Zn3CdSe8 (space group R-3) | PBEsol (remark: doubtful) | electron band mass 0.30 m_e
orthorhombic InSb3S6 (space group Cmc21) | LDA (remark: doubtful) | electron band mass 0.33 m_e
monoclinic As4O2Se3S (space group Cm) | r2SCAN+D3(BJ) | electron band mass 0.37 m_e
hexagonal SnZnSe2 (space group P63mc) | r2SCAN-L | electron band mass 0.42 m_e